DFT results

Compound & System & Method & Defect bond length d_Si-N (shortest) [Å] & Average Si–N bond length (3 bonds) for the defect Si atom farther from its nearest N [Å] \\
\hline
wurtzite aluminum nitride & Si–Si complex (SiAl–SiAl), net charge 0, C1 with pseudo-Cs symmetry & HSE06 at r²SCAN's lattice & 1.709 & 1.787 \\